crystal; system; theory; remark; result
stepped Ru(101̄5) with one Ru atom at a depth of 0.8 Å replaced by Ag; -; BEEF-vdW on rescaled rev-vdW-DF2 geometries; the same calculation in rev-vdW-DF2 missed its lab check on pure metals; "substitutional energy of Ag at the Ru site (μ_Ag and μ_Ru from the pure solids) 0.42 eV; segregation energy relative to the equivalent site 3.9 Å below the surface (negative if this site is favored) -1.35 eV"
O in place of one Ti atom in the top plane of the Si/Ti-terminated C54-TiSi2(131) surface; axes a < b < c, O relaxes off the site; rev-vdW-DF2; "this method missed its lab check on pure metals; metastable, as the impurity lies lower away from the site"; "O_Ti defect formation energy with chemical potentials from gas-phase H₂O minus H₂ for O and the elemental solid for Ti 0.48 eV; segregation energy relative to the equivalent site 4.6 Å below the surface (negative if this site is favored) -2.80 eV"
Cl substituting for one Si atom in the top layer of the Co/Si-terminated CoSi₂(110) surface; structural relaxation displaces chlorine from the site; RPBE on rescaled rev-vdW-DF2 geometries; "the same calculation in rev-vdW-DF2 missed its lab check on pure metals; metastable, as the impurity lies lower away from the site"; "substitution energy of Cl for Si (Cl referenced to gas-phase HCl minus ½ H₂, Si to solid Si) 0.63 eV; segregation energy relative to the equivalent site 3.8 Å below the surface (negative if this site is favored) -3.01 eV"
Mo in place of one Si atom 4.5 Å below the Si-terminated hexagonal MoSi2(10-11) surface; -; BEEF-vdW on rescaled rev-vdW-DF2 geometries; the same calculation in rev-vdW-DF2 missed its lab check on pure metals; substitutional energy of Mo at the Si site (μ_Mo and μ_Si from the pure solids) 2.30 eV
Pt in place of one Nb atom 3.3 Å below the Si-terminated NbSi2(10-12) surface; -; r²SCAN+rVV10 on rescaled rev-vdW-DF2 geometries; the same calculation in rev-vdW-DF2 missed its lab check on pure metals; "substitutional energy of Pt at the Nb site (μ_Pt and μ_Nb from the pure solids) 1.22 eV; segregation energy relative to the equivalent site 4.1 Å below the surface (negative if this site is favored) -0.43 eV"
Mg_Cu in the outermost atomic layer of Cu(100); -; BEEF-vdW on rescaled rev-vdW-DF2 geometries; the same calculation in rev-vdW-DF2 missed its lab check on pure metals; "substitutional energy of Mg at the Cu site (μ_Mg and μ_Cu from the pure solids) -0.60 eV; segregation energy relative to the equivalent site 5.4 Å below the surface (negative if this site is favored) -0.43 eV"
C in place of one Mo atom 1.5 Å below the Si-terminated Mo3Si(110) surface; C relaxes off the site; RPBE on rescaled rev-vdW-DF2 geometries; the same calculation in rev-vdW-DF2 missed its lab check on pure metals; "ΔE_sub for C replacing Mo, with μ(C) = E(CH₄, gas) − 2 E(H₂, gas) and μ(Mo) = E(solid Mo) per atom 4.07 eV; segregation energy relative to the equivalent site 4.1 Å below the surface (negative if this site is favored) -0.40 eV"
substitutional Cu at the Si site 0.3 Å below the Ni/Si-terminated NiSi(111) surface; axis convention b < a < c; rev-vdW-DF2; this method missed its lab check on pure metals; "substitutional energy of Cu at the Si site (μ_Cu and μ_Si from the pure solids) 1.11 eV; segregation energy relative to the equivalent site 4.9 Å below the surface (negative if this site is favored) -0.12 eV"
W substituting for one Mo atom at a depth of 4.6 Å in Mo(100); -; BEEF-vdW on rescaled rev-vdW-DF2 geometries; the same calculation in rev-vdW-DF2 missed its lab check on pure metals; substitutional energy of W at the Mo site (μ_W and μ_Mo from the pure solids) 0.02 eV
chlorine substituted for one ruthenium atom 4.2 Å beneath the CsCl-type RuSi(110) surface terminated by both ruthenium and silicon; -; BEEF-vdW on rescaled rev-vdW-DF2 geometries; the same calculation in rev-vdW-DF2 missed its lab check on pure metals; substitution energy of Cl for Ru (Cl referenced to gas-phase HCl minus ½ H₂, Ru to solid Ru) 6.50 eV
single N-for-Si substitution in the terminating Si plane of PtSi(011); nitrogen atom shifts off its nominal site on relaxing, crystal axes b < a < c; BEEF-vdW on rescaled rev-vdW-DF2 geometries; the same calculation in rev-vdW-DF2 missed its lab check on pure metals; substitution energy of N for Si (N referenced to gas-phase NH₃ minus 3/2 H₂, Si to solid Si) 2.71 eV
Ti in place of one Co atom in the top plane of the ferromagnetic Co(0001) surface; -; RPBE on rescaled rev-vdW-DF2 geometries; the same calculation in rev-vdW-DF2 missed its lab check on pure metals; "Ti-for-Co substitutional energy E_subst (reference states: pure solid Ti, pure ferromagnetic solid Co) -0.60 eV; segregation energy relative to the equivalent site 4.0 Å below the surface (negative if this site is favored) -0.09 eV"
substitutional W at the Zr site 1.1 Å below the Si-terminated ZrSi₂(021) surface; axes c < a < b; r²SCAN+rVV10 on rescaled rev-vdW-DF2 geometries; the same calculation in rev-vdW-DF2 missed its lab check on pure metals; "substitutional energy of W at the Zr site (μ_W and μ_Zr from the pure solids) 1.87 eV; segregation energy relative to the equivalent site 4.6 Å below the surface (negative if this site is favored) -0.69 eV"
Al_Ta in a-TaC; mean of the per-site values; PBEsol on r²SCAN geometries; "not checked against measurements; a learned potential made the glass"; substitution energy relative to bulk Al and bulk Ta 1.86 eV
substitutional W at the Si site 4.4 Å below the Co/Si-terminated CoSi(100) surface; -; RPBE on rescaled rev-vdW-DF2 geometries; "the same calculation in rev-vdW-DF2 missed its lab check on pure metals; the clean slab may be magnetic"; substitutional energy of W at the Si site (μ_W and μ_Si from the pure solids) 2.09 eV
In_Rh in the outermost atomic layer of Rh(111); -; r²SCAN+rVV10 on rescaled rev-vdW-DF2 geometries; "the same calculation in rev-vdW-DF2 missed its lab check on pure metals; the slab may have a lower magnetic state"; "substitution energy of In for Rh (In referenced to gas-phase InH₃ minus 3/2 H₂, Rh to solid Rh) -3.83 eV; segregation energy relative to the equivalent site 4.3 Å below the surface (negative if this site is favored) -1.55 eV"
Ta occupying a single Al vacancy 2.7 Å below the γ-TiAl(110) surface with Al termination; indexed on the four-atom unit cell; rev-vdW-DF2; this method missed its lab check on pure metals; "substitutional energy of Ta at the Al site (μ_Ta and μ_Al from the pure solids) 1.14 eV; segregation energy relative to the equivalent site 5.5 Å below the surface (negative if this site is favored) 0.10 eV"
substitutional Mo at the Si site 5.4 Å below the Sc-terminated ScSi(010) surface; axes c < a < b; r²SCAN+rVV10 on rescaled rev-vdW-DF2 geometries; the same calculation in rev-vdW-DF2 missed its lab check on pure metals; substitutional energy of Mo at the Si site (μ_Mo and μ_Si from the pure solids) 3.47 eV
single Sn-for-Si substitution in the terminating Si plane of TaSi₂(101̄2); -; rev-vdW-DF2; this method missed its lab check on pure metals; "substitutional defect formation energy with chemical potentials from solid α-Sn and solid Si -0.13 eV; segregation energy relative to the equivalent site 4.2 Å below the surface (negative if this site is favored) -1.78 eV"
W substituting for one Ta atom at a depth of 2.2 Å in Ta(110); -; RPBE on rescaled rev-vdW-DF2 geometries; the same calculation in rev-vdW-DF2 missed its lab check on pure metals; "substitutional energy of W at the Ta site (μ_W and μ_Ta from the pure solids) -0.14 eV; segregation energy relative to the equivalent site 4.6 Å below the surface (negative if this site is favored) 0.05 eV"
C substituting for one Al atom at a depth of 2.2 Å in Al/Rh-terminated RhAl(110); structural relaxation displaces carbon from the site; rev-vdW-DF2; "this method missed its lab check on pure metals; run without spin, though it may be magnetic"; "ΔE_sub for C replacing Al, with μ(C) = E(CH₄, gas) − 2 E(H₂, gas) and μ(Al) = E(solid Al) per atom 5.35 eV; segregation energy relative to the equivalent site 4.3 Å below the surface (negative if this site is favored) -0.92 eV"
substitutional B at the Ru site 2.1 Å below the Al/Ru-terminated RuAl(110) surface; structural relaxation displaces boron from the site; rev-vdW-DF2; this method missed its lab check on pure metals; "substitution energy of B for Ru (B referenced to gas-phase BH₃ minus 3/2 H₂, Ru to solid Ru) -0.12 eV; segregation energy relative to the equivalent site 4.2 Å below the surface (negative if this site is favored) -1.22 eV"
one Ge atom replacing one Al atom 4.0 Å under the Al-terminated (110) face of Al₃Ta; -; BEEF-vdW on rescaled rev-vdW-DF2 geometries; the same calculation in rev-vdW-DF2 missed its lab check on pure metals; substitutional energy of Ge at the Al site (μ_Ge and μ_Al from the pure solids) 0.52 eV
stepped Ir(211) with one Ir atom at a depth of 4.6 Å replaced by C; structural relaxation displaces carbon from the site; rev-vdW-DF2; this method missed its lab check on pure metals; ΔE_sub for C replacing Ir, with μ(C) = E(CH₄, gas) − 2 E(H₂, gas) and μ(Ir) = E(solid Ir) per atom 4.30 eV
Co substituting for one Al atom at a depth of 4.7 Å in Al(111); -; rev-vdW-DF2; "this method missed its lab check on pure metals; a lower magnetic state may have been missed"; substitution energy E_sub (Co from FM bulk Co, Al to bulk Al) -0.52 eV
B on W's site in amorphous W2N; mean over sites; PBEsol on r²SCAN geometries; "not checked against measurements; a learned potential made the glass"; substitution energy relative to bulk B and bulk W 0.39 eV
substitutional F at the Sc site 0.2 Å below the Al/Sc-terminated Al₃Sc(111) surface; structural relaxation displaces fluorine from the site; r²SCAN+rVV10 on rescaled rev-vdW-DF2 geometries; the same calculation in rev-vdW-DF2 missed its lab check on pure metals; "substitution energy of F for Sc (F referenced to gas-phase HF minus ½ H₂, Sc to solid Sc) 0.56 eV; segregation energy relative to the equivalent site 4.9 Å below the surface (negative if this site is favored) -1.95 eV"
one N atom replacing one Al atom 4.0 Å under the Al-terminated (110) face of Al₃Ti; structural relaxation displaces nitrogen from the site; RPBE on rescaled rev-vdW-DF2 geometries; the same calculation in rev-vdW-DF2 missed its lab check on pure metals; substitution energy of N for Al (N referenced to gas-phase NH₃ minus 3/2 H₂, Al to solid Al) 1.55 eV
Ag substituting for one Al atom at a depth of 2.1 Å in Al/Co-terminated CoAl(110); -; rev-vdW-DF2; this method missed its lab check on pure metals; "substitutional energy of Ag at the Al site (μ_Ag and μ_Al from the pure solids) 2.95 eV; segregation energy relative to the equivalent site 4.1 Å below the surface (negative if this site is favored) 0.07 eV"
N in place of one Ir atom 0.8 Å below the Si-terminated IrSi(011) surface; axes b < a < c, N relaxes off the site; BEEF-vdW on rescaled rev-vdW-DF2 geometries; "the same calculation in rev-vdW-DF2 missed its lab check on pure metals; run without spin, though it may be magnetic"; substitution energy of N for Ir (N referenced to gas-phase NH₃ minus 3/2 H₂, Ir to solid Ir) 2.59 eV
Ru_Mo in a-Mo₂C; mean of the per-site values; RPBE on r²SCAN geometries; "not checked against measurements; a learned potential made the glass"; substitution energy relative to bulk Ru and bulk Mo 0.24 eV